Simulation summary

Crystal, Symmetry, Theory, Result
TlS2O6F2, P-3, hybrid DFT (HSE06), theoretical band-gap energy 1.4 eV
ScNbW₄, F4̄3m, DFT (r2SCAN), volume per atom 18 Å^3/atom
Ce₂Ni₃BeSi₄, P4̄m2, DFT (r2SCAN), Ce 5d projected DOS at the Fermi level (states/eV per Ce atom) 0.31; Ce 4f projected DOS at the Fermi level (states/eV per Ce atom) 1.30; Ni 3d projected DOS at the Fermi level (states/eV per Ni atom) 0.27; Si 3p projected DOS at the Fermi level (states/eV per Si atom) 0.19
CsNiMnCl₆, C2, r2SCAN+U+rVV10, effective mass of electrons along the crystallographic b axis 3.8 m0; m_e* at 9° from [101] 11 m0